{"compound": "InMo3O9", "space_group": "P6mm", "system": "under uniaxial strain of +2.4% in the [0001] direction", "method": "PBEsol", "average volume per atom [A^3/atom]": 14}
{"compound": "AuBr6Cu", "space_group": "R-3", "system": "biaxial ε∥ = -1%, (0001) plane", "method": "r2SCAN", "remark": "doubtful: the gap is so narrow that the bands may be crossed or inverted", "theoretical bandgap [eV]": 0.0}
{"compound": "AuCu4Y", "space_group": "F-43m", "method": "r2SCAN", "remark": "without LO-TO splitting", "highest-frequency Γ mode without LO–TO splitting [1/cm]": 279}
{"compound": "AgAlCoTi", "space_group": "I-4m2", "method": "HSE06", "remark": "doubtful: the cell is unstable against strain in DFT", "C11 [GPa]": -130.4, "C12 [GPa]": 441.9, "C13 [GPa]": 130.8, "C33 [GPa]": 180.8, "C44 [GPa]": 16.80}
{"compound": "HfPdCu", "space_group": "I4mm", "system": "-1% biaxial strain in the (110) plane", "method": "WC", "D(E) averaged from about 0.2 eV below to about 0.2 eV above EF [states/eV per atom]": 0.399, "⟨vF⟩ [10⁵ m/s]": 4.938}
{"compound": "Bi2CN2O2", "space_group": "P-3m1", "system": "biaxial ε∥ = +1.2%, (10-10) plane", "method": "HSE06", "c-axis lattice parameter [angstrom]": 8.289, "density [g cm⁻³]": 7.397, "mean nearest-neighbor separation [angstrom]": 1.834, "shortest N–neighbor distance in the first coordination shell [angstrom]": 1.227, "d_max from N to its first coordination shell [angstrom]": 1.227, "relative change in the (10-10) interplanar spacing [%]": -1.342}
{"compound": "IrMnSnZr", "space_group": "F-43m", "system": "lattice fixed to that of TiMnIrSn", "method": "LDA", "largest single-site spin moment (m_max) [Bohr magnetons]": 0.000}
{"compound": "ordered Mg1.5Hg0.5Ag", "space_group": "P4/mmm", "method": "PBEsol", "ΔEf [eV atom⁻¹]": -0.3}
{"compound": "BPt6Sc2", "space_group": "Fm-3m", "method": "r2SCAN", "remark": "doubtful: the average over energy may be far from the value at the Fermi level itself, and can even change the other way", "D(E) averaged from about 0.2 eV below to about 0.2 eV above EF [states/eV per atom]": 0.674}
{"compound": "MnPt12Zn3", "space_group": "Im-3m", "method": "MACE-MPA-0 (machine-learned potential)", "average volume per atom [A^3/atom]": 15}
{"compound": "ordered In0.25Ga0.75P0.25Sb0.75", "space_group": "Amm2", "method": "rSCAN", "onset energy of strong light absorption (abs. coeff. 10/μm) [eV]": 1.616, "R at 589 nm [%]": 41.30, "real part of the complex refractive index at 589 nm": 4.261, "real part of the complex refractive index at 193 nm": 0.916, "193 nm extinction coefficient": 2.394}
{"compound": "Co2IrNi3Ga2", "space_group": "P-4m2", "method": "r2SCAN", "average volume per atom [A^3/atom]": 12}
{"compound": "CuGaSiTe4", "space_group": "I-4", "method": "PBEsol", "theoretical bandgap [eV]": 0.7}
{"compound": "Ba2Lu4O9Sr", "space_group": "R32", "method": "r2SCAN", "mh* (harmonic average over directions) [m₀]": 1.044}
{"compound": "GaHf6N", "space_group": "R-3", "method": "PBEsol", "D(E) averaged from about 0.2 eV below to about 0.2 eV above EF [states/eV per atom]": 0.796}
{"compound": "KNiGaF6", "space_group": "P312", "method": "r2SCAN", "largest single-site spin moment (m_max) [Bohr magnetons]": 1.758, "median photon energy of the optical transitions [eV]": 15.08}